Calculated properties

Q: What does r2SCAN give for tetragonal Sr<sub>3</sub>SiO<sub>5</sub> (strontium oxyorthosilicate) (I4/mcm)?
A: The incompressibility is 95 GPa.

Task: estimate the r2SCAN result for orthorhombic calcium iron oxide (Ca<sub>2</sub>FeO<sub>4</sub>) (Cmce).
Answer: incompressibility 136 GPa